Relaxed structures from a DFT study of Ir on Ge's site in Ge (Fd-3m)

They can include metastable forms and reference structures, such as a clean host or a free molecule. Learned potentials proposed many of the starting structures, and made any amorphous part.

A periodic cell (Ge255Ir, charge +1), relaxed in r2SCAN:
256
Lattice="-11.3521 11.3521 11.3521 11.3521 -11.3521 11.3521 11.3521 11.3521 -11.3521" pbc="T T T"
Ge 7.093 7.094 -7.094
Ge 12.77 7.093 -7.095
Ge 9.925 9.937 -7.099
Ge 7.099 12.764 -7.099
Ge 8.515 5.677 -5.678
Ge 14.19 5.674 -5.674
Ge 5.677 8.515 -5.677
Ge 11.357 8.519 -5.68
Ge 8.515 11.354 -5.674
Ge 5.68 14.195 -5.68
Ge 7.096 4.256 -4.257
Ge 12.769 4.257 -4.257
Ge 4.257 7.095 -4.257
Ge 9.93 7.098 -4.26
Ge 7.093 9.932 -4.255
Ge 4.26 12.769 -4.26
Ge 8.515 2.838 -2.838
Ge 14.188 2.838 -2.838
Ge 2.83 2.85 -2.83
Ge 5.68 5.68 -2.842
Ge 11.353 5.678 -2.84
Ge 17.026 5.674 -2.836
Ge 2.841 8.519 -2.842
Ge 8.515 8.516 -2.839
Ge 5.677 11.354 -2.839
Ge 2.84 14.192 -2.84
Ge 2.836 19.865 -2.836
Ge 7.096 1.42 -1.418
Ge 1.375 1.462 -1.376
Ge 4.261 4.259 -1.421
Ge 9.932 4.259 -1.42
Ge 15.607 4.256 -1.418
Ge 1.42 7.1 -1.421
Ge 7.096 7.095 -1.418
Ge 12.769 7.095 -1.418
Ge 4.257 9.935 -1.418
Ge 9.933 9.933 -1.418
Ge 1.42 12.771 -1.42
Ge 7.094 12.772 -1.418
Ge 4.256 15.608 -1.418
Ge 1.417 18.445 -1.418
Ge 2.83 0.007 0.013
Ge 8.515 0 0
Ge 14.188 0 0
Ir -0.001 2.838 0
Ge 5.676 2.838 0
Ge 11.351 2.838 0
Ge 17.027 2.838 0
Ge 2.83 5.669 -0.012
Ge 8.515 5.676 0
Ge 14.188 5.676 0
Ge -0.001 8.515 0
Ge 5.671 8.51 -0.005
Ge 11.352 8.514 0
Ge 8.511 11.35 -0.002
Ge 2.837 11.353 0
Ge -0.001 14.19 0
Ge 5.675 14.19 0
Ge 2.837 17.027 0
Ge -0.001 19.865 0
Ge 7.096 -1.419 1.419
Ge 12.769 -1.419 1.419
Ge 18.451 -1.415 1.426
Ge 4.261 1.417 1.421
Ge 9.932 1.417 1.421
Ge 15.607 1.42 1.418
Ge -1.376 1.462 1.376
Ge 1.375 4.214 1.376
Ge 7.096 4.256 1.418
Ge 12.771 4.259 1.421
Ge 18.442 4.259 1.421
Ge -1.422 7.1 1.421
Ge 4.252 7.091 1.426
Ge 9.934 7.095 1.419
Ge 1.417 9.935 1.418
Ge 7.091 9.93 1.421
Ge -1.421 12.771 1.421
Ge 4.256 12.772 1.419
Ge 9.931 12.77 1.42
Ge 1.42 15.61 1.421
Ge -1.419 18.445 1.418
Ge 1.42 21.281 1.421
Ge 2.841 -2.843 2.842
Ge 8.515 -2.84 2.839
Ge 14.19 -2.836 2.836
Ge 0.012 0.007 2.831
Ge 5.68 -0.004 2.842
Ge 11.353 -0.002 2.841
Ge 17.026 0.001 2.837
Ge 2.83 2.826 2.831
Ge 8.515 2.838 2.838
Ge 14.188 2.838 2.838
Ge -2.831 2.85 2.831
Ge -0.013 5.669 2.831
Ge 5.677 5.674 2.837
Ge 11.35 5.678 2.841
Ge -2.843 8.519 2.842
Ge 2.836 8.516 2.837
Ge 8.513 8.512 2.836
Ge 0 11.353 2.838
Ge 5.674 11.351 2.836
Ge -2.841 14.192 2.841
Ge 2.84 14.188 2.841
Ge -0.001 17.027 2.838
Ge -2.837 19.865 2.837
Ge 7.093 -4.256 4.256
Ge 12.77 -4.257 4.256
Ge 4.257 -1.419 4.257
Ge 9.93 -1.422 4.26
Ge 15.607 -1.42 4.258
Ge 1.42 1.417 4.262
Ge 7.096 1.419 4.258
Ge 12.769 1.419 4.257
Ge -1.422 4.259 4.262
Ge 4.252 4.264 4.253
Ge 9.934 4.257 4.257
Ge 15.607 4.256 4.258
Ge -4.258 7.095 4.257
Ge 1.425 7.091 4.253
Ge 7.096 7.096 4.258
Ge 12.773 7.098 4.26
Ge -1.419 9.935 4.258
Ge 4.258 9.934 4.259
Ge 9.933 9.933 4.256
Ge -4.261 12.769 4.26
Ge 1.418 12.772 4.257
Ge 7.094 12.772 4.256
Ge -1.419 15.608 4.257
Ge 4.259 15.611 4.26
Ge 14.193 -5.672 5.671
Ge 5.677 -2.839 5.678
Ge 11.357 -2.842 5.681
Ge 2.841 -0.004 5.681
Ge 8.515 -0.001 5.678
Ge 14.19 0.002 5.674
Ge -0.001 2.838 5.677
Ge 5.671 2.833 5.672
Ge 11.352 2.838 5.676
Ge -2.843 5.68 5.681
Ge 2.836 5.675 5.678
Ge 8.513 5.674 5.674
Ge 14.188 5.677 5.678
Ge -5.678 8.515 5.677
Ge -0.006 8.51 5.672
Ge 5.674 8.513 5.675
Ge 11.346 8.518 5.681
Ge 8.51 11.348 5.671
Ge -2.839 11.354 5.678
Ge 2.836 11.351 5.674
Ge -5.681 14.195 5.681
Ge -0.001 14.19 5.676
Ge 5.68 14.185 5.681
Ge 7.099 -7.088 7.1
Ge 4.255 -4.256 7.094
Ge 9.925 -4.261 7.1
Ge 1.418 -1.419 7.097
Ge 7.093 -1.418 7.094
Ge 12.77 -1.417 7.095
Ge -1.419 1.42 7.097
Ge 4.257 1.42 7.097
Ge 9.933 1.42 7.095
Ge -4.258 4.256 7.097
Ge 1.417 4.256 7.097
Ge 7.091 4.259 7.092
Ge 12.77 4.256 7.095
Ge -7.094 7.094 7.094
Ge -1.419 7.095 7.097
Ge 4.258 7.096 7.097
Ge 9.933 7.093 7.095
Ge -4.256 9.932 7.094
Ge 1.42 9.93 7.092
Ge 7.094 9.933 7.095
Ge -7.1 12.764 7.1
Ge -1.418 12.772 7.095
Ge 4.255 12.772 7.095
Ge 9.931 12.769 7.091
Ge 11.364 -5.684 8.522
Ge 2.838 -2.84 8.516
Ge 8.515 -2.837 8.516
Ge -0.001 0 8.515
Ge 5.677 -0.001 8.516
Ge 11.351 0.001 8.514
Ge -2.839 2.838 8.515
Ge 2.838 2.838 8.515
Ge 8.511 2.836 8.512
Ge -5.679 5.677 8.516
Ge 0 5.676 8.515
Ge 5.674 5.674 8.514
Ge 11.352 5.675 8.514
Ge -2.839 8.516 8.516
Ge 2.836 8.512 8.514
Ge 8.51 8.509 8.51
Ge -0.003 11.35 8.512
Ge 5.671 11.348 8.51
Ge -5.675 11.354 8.516
Ge 11.339 11.359 8.522
Ge 8.521 14.178 8.522
Ge 7.099 -4.261 9.926
Ge 4.259 -1.422 9.931
Ge 9.933 -1.417 9.934
Ge 1.42 1.417 9.933
Ge 7.094 1.42 9.934
Ge -1.421 4.259 9.933
Ge 4.256 4.257 9.935
Ge 9.931 4.257 9.932
Ge -4.261 7.098 9.931
Ge 1.418 7.095 9.934
Ge 7.094 7.093 9.934
Ge -7.1 9.937 9.926
Ge -1.418 9.933 9.934
Ge 4.255 9.933 9.934
Ge 9.931 9.929 9.931
Ge 1.419 12.77 9.932
Ge 7.09 12.769 9.931
Ge 9.976 -7.138 9.977
Ge 5.68 8.518 11.347
Ge 8.521 11.36 11.34
Ge 8.521 -5.683 11.365
Ge 5.68 -2.842 11.357
Ge 2.84 -0.002 11.354
Ge 8.513 0.001 11.352
Ge -0.001 2.838 11.352
Ge 5.675 2.838 11.352
Ge -2.841 5.678 11.354
Ge 2.84 5.678 11.35
Ge 8.513 5.675 11.353
Ge -5.681 8.518 11.357
Ge -0.001 8.514 11.352
Ge 4.255 -4.257 12.771
Ge 1.418 -1.419 12.77
Ge 7.094 -1.417 12.771
Ge 4.256 1.419 12.77
Ge -4.258 4.257 12.77
Ge 1.42 4.259 12.772
Ge 7.094 4.256 12.771
Ge -7.095 7.093 12.771
Ge -1.419 7.095 12.77
Ge 4.26 7.098 12.773
Ge 5.671 -5.672 14.194
Ge 2.836 -2.836 14.191
Ge 0 0 14.189
Ge 5.674 0.002 14.191
Ge -2.839 2.838 14.189
Ge 2.838 2.838 14.189
Ge -5.675 5.674 14.191
Ge -0.001 5.676 14.189
Ge 5.677 5.677 14.188
Ge 4.258 -1.42 15.608
Ge 1.417 1.42 15.608
Ge -1.419 4.256 15.608
Ge 4.257 4.257 15.608
Ge 2.836 0.002 17.027
Ge -0.001 2.838 17.028
Ge -2.837 5.675 17.027
Ge 1.42 4.259 18.443
Ge 1.425 -1.415 18.452

A periodic cell (Ge255Ir, charge -1), relaxed in r2SCAN:
256
Lattice="-11.3521 11.3521 11.3521 11.3521 -11.3521 11.3521 11.3521 11.3521 -11.3521" pbc="T T T"
Ge 8.511 8.523 -8.511
Ge 8.397 14.188 -8.397
Ge 7.095 7.099 -7.096
Ge 12.772 7.115 -7.104
Ge 9.928 9.948 -7.098
Ge 7.014 12.759 -7.015
Ge 8.52 5.681 -5.68
Ge 14.189 5.686 -5.682
Ge 5.673 8.514 -5.674
Ge 11.349 8.525 -5.679
Ge 8.5 11.348 -5.662
Ge 5.623 14.193 -5.623
Ge 12.772 4.262 -4.262
Ge 4.257 7.093 -4.257
Ge 9.935 7.101 -4.259
Ge 7.09 9.929 -4.246
Ge 4.22 12.77 -4.22
Ge 7.086 15.611 -4.248
Ge 14.191 2.841 -2.842
Ge 5.687 5.679 -2.841
Ge 11.353 5.678 -2.84
Ge 2.834 8.505 -2.834
Ge 8.515 8.514 -2.832
Ge 5.667 11.35 -2.829
Ge 2.814 14.195 -2.814
Ge 8.51 14.19 -2.835
Ge 1.502 1.591 -1.501
Ge 7.095 1.421 -1.422
Ge 18.451 1.413 -1.41
Ge 4.262 4.258 -1.441
Ge 9.932 4.258 -1.42
Ge 15.612 4.252 -1.417
Ge 1.424 7.068 -1.424
Ge 7.098 7.095 -1.417
Ge 12.771 7.095 -1.419
Ge 4.252 9.925 -1.415
Ge 9.934 9.936 -1.418
Ge 1.407 12.766 -1.408
Ge 7.09 12.772 -1.416
Ge 4.249 15.616 -1.412
Ge 1.415 18.465 -1.415
Ge 8.514 0.002 0.001
Ge 14.189 0.002 0
Ge 2.819 0.052 -0.047
Ge 19.884 0.052 0.048
Ir -0.001 2.617 0
Ge 5.67 2.839 -0.006
Ge 11.352 2.837 0
Ge 17.033 2.839 0.007
Ge 2.796 5.614 0.001
Ge 8.513 5.674 0.003
Ge 14.19 5.674 -0.003
Ge -0.001 8.485 0
Ge 5.663 8.498 0.003
Ge 11.352 8.515 0
Ge 2.832 11.344 0.004
Ge 8.508 11.35 0.001
Ge -0.001 14.192 0
Ge 5.67 14.192 0.003
Ge 2.834 17.041 0.003
Ge -0.001 19.896 0
Ge 1.289 4.112 1.289
Ge 1.402 -1.357 1.402
Ge 7.095 -1.418 1.421
Ge 12.769 -1.416 1.418
Ge 18.45 -1.404 1.424
Ge 4.252 1.413 1.411
Ge 9.932 1.419 1.423
Ge 15.608 1.42 1.422
Ge 7.091 4.252 1.417
Ge 12.771 4.258 1.42
Ge 18.441 4.258 1.441
Ge -1.425 7.068 1.425
Ge 4.234 7.062 1.407
Ge 9.932 7.095 1.419
Ge 15.605 7.095 1.418
Ge 1.415 9.916 1.416
Ge 7.087 9.925 1.418
Ge -1.408 12.766 1.408
Ge 4.253 12.768 1.42
Ge 9.928 12.772 1.42
Ge 1.42 15.616 1.421
Ge -1.416 18.465 1.416
Ge -1.503 1.591 1.502
Ge 2.821 -2.799 2.822
Ge 8.514 -2.84 2.841
Ge 14.184 -2.838 2.837
Ge 5.675 0.004 2.835
Ge 11.35 -0.003 2.844
Ge -0.048 0.053 2.819
Ge 2.798 2.825 2.798
Ge 8.512 2.841 2.842
Ge 14.187 2.838 2.842
Ge 0 5.614 2.796
Ge 5.668 5.671 2.834
Ge 11.351 5.678 2.84
Ge 17.016 5.679 2.842
Ge -2.835 8.505 2.834
Ge 2.833 8.493 2.833
Ge 8.511 8.513 2.838
Ge 0.003 11.344 2.833
Ge 5.671 11.348 2.839
Ge -2.815 14.195 2.814
Ge 2.841 14.192 2.842
Ge 0.002 17.041 2.835
Ge 17.014 -0.004 2.851
Ge 4.23 4.249 4.231
Ge 1.406 7.061 4.234
Ge -4.221 12.77 4.221
Ge -1.413 15.616 4.25
Ge 7.096 -4.26 4.262
Ge 4.255 -1.412 4.256
Ge 9.933 -1.427 4.265
Ge 15.597 -1.423 4.262
Ge 1.41 1.413 4.252
Ge 7.094 1.417 4.259
Ge 12.767 1.42 4.262
Ge -1.441 4.258 4.263
Ge 9.931 4.262 4.263
Ge 15.599 4.259 4.266
Ge -4.258 7.093 4.258
Ge 7.089 7.092 4.256
Ge 12.768 7.101 4.259
Ge -1.416 9.925 4.253
Ge 4.251 9.921 4.252
Ge 9.93 9.934 4.256
Ge 1.419 12.768 4.253
Ge 7.093 12.769 4.258
Ge 4.264 15.613 4.264
Ge -5.624 14.193 5.624
Ge 8.518 -5.681 5.684
Ge 11.349 -2.855 5.689
Ge 5.674 -2.838 5.675
Ge 2.834 0.004 5.676
Ge 8.513 -0.005 5.681
Ge 14.181 -0.002 5.685
Ge -0.007 2.839 5.67
Ge 5.662 2.838 5.663
Ge 11.349 2.84 5.682
Ge -2.842 5.679 5.687
Ge 2.833 5.671 5.669
Ge 8.514 5.686 5.682
Ge 14.183 5.681 5.68
Ge -5.674 8.514 5.674
Ge 0.002 8.498 5.663
Ge 5.677 8.514 5.678
Ge 11.354 8.525 5.679
Ge 2.838 11.347 5.672
Ge -2.83 11.35 5.668
Ge 8.517 11.356 5.677
Ge 0.002 14.192 5.671
Ge 5.689 14.19 5.69
Ge -7.015 12.759 7.015
Ge 7.121 -7.103 7.121
Ge 4.262 -4.26 7.097
Ge 9.945 -4.291 7.118
Ge 1.421 -1.418 7.096
Ge 7.099 -1.431 7.1
Ge 12.767 -1.428 7.1
Ge -1.422 1.421 7.096
Ge 4.258 1.417 7.095
Ge 9.932 1.416 7.099
Ge 1.416 4.252 7.092
Ge 7.087 4.26 7.088
Ge 12.764 4.264 7.103
Ge -7.096 7.099 7.096
Ge -1.418 7.095 7.099
Ge 4.255 7.092 7.09
Ge 9.931 7.115 7.104
Ge -4.246 9.929 7.091
Ge 1.418 9.925 7.087
Ge 7.095 9.94 7.096
Ge -1.416 12.772 7.091
Ge 4.257 12.769 7.094
Ge -4.248 15.611 7.086
Ge -8.398 14.188 8.398
Ge 5.683 -5.681 8.519
Ge 8.518 -2.859 8.519
Ge 2.84 -2.84 8.514
Ge 0 0.003 8.514
Ge 5.68 -0.005 8.514
Ge 11.347 -0.008 8.519
Ge 2.842 2.841 8.513
Ge 8.51 2.839 8.511
Ge -5.681 5.681 8.521
Ge 0.002 5.674 8.514
Ge 5.681 5.686 8.514
Ge 11.349 5.689 8.518
Ge -8.512 8.523 8.511
Ge -2.833 8.514 8.516
Ge 2.837 8.512 8.511
Ge 8.53 8.553 8.531
Ge -5.663 11.348 8.501
Ge 0.001 11.35 8.509
Ge 5.676 11.356 8.518
Ge -2.836 14.19 8.511
Ge 8.553 -8.527 8.554
Ge 11.351 -5.739 8.556
Ge 7.117 -4.29 9.946
Ge 4.264 -1.427 9.934
Ge 9.936 -1.436 9.937
Ge 1.423 1.419 9.933
Ge 7.098 1.416 9.933
Ge -1.42 4.258 9.933
Ge 4.262 4.261 9.932
Ge 9.931 4.264 9.931
Ge -4.259 7.101 9.935
Ge 1.418 7.095 9.933
Ge 7.103 7.115 9.932
Ge -7.099 9.948 9.929
Ge -1.418 9.936 9.935
Ge 4.256 9.934 9.931
Ge 1.419 12.772 9.929
Ge 9.949 9.995 9.95
Ge 10.062 -7.24 10.064
Ge 5.688 -2.854 11.35
Ge 8.518 -0.008 11.348
Ge 5.681 2.84 11.35
Ge 8.517 5.689 11.35
Ge -5.679 8.525 11.35
Ge 8.555 -5.738 11.352
Ge 2.843 -0.002 11.351
Ge -0.001 2.837 11.352
Ge -2.841 5.678 11.353
Ge 2.839 5.678 11.351
Ge -0.001 8.515 11.352
Ge 5.678 8.525 11.355
Ge 1.417 -1.416 12.77
Ge 7.099 -1.428 12.767
Ge 4.261 1.42 12.768
Ge -4.263 4.262 12.773
Ge 1.419 4.258 12.772
Ge 7.102 4.264 12.764
Ge -7.104 7.115 12.773
Ge -1.42 7.095 12.772
Ge 4.258 7.101 12.769
Ge 2.836 -2.838 14.184
Ge -0.001 0.003 14.19
Ge 5.684 -0.002 14.181
Ge -2.843 2.841 14.192
Ge 2.841 2.838 14.188
Ge -5.683 5.686 14.19
Ge -0.003 5.674 14.191
Ge 5.68 5.681 14.184
Ge 4.261 -1.423 15.598
Ge 1.421 1.421 15.609
Ge -1.417 4.252 15.613
Ge 4.265 4.259 15.6
Ge 1.417 7.095 15.606
Ge 2.851 -0.004 17.015
Ge 0.006 2.839 17.034
Ge 2.841 5.679 17.017
Ge 1.44 4.258 18.442
Ge 1.423 -1.404 18.451
Ge -1.411 1.413 18.452
Ge 0.047 0.053 19.886
